{"formula": "Pb₅CdO₆", "case": "sheet, +1% uniaxial strain in its plane, at right angles to a shortest lattice vector", "xc": "PW91", "remark": "doubtful", "electron affinity (EA) [eV]": 2.33}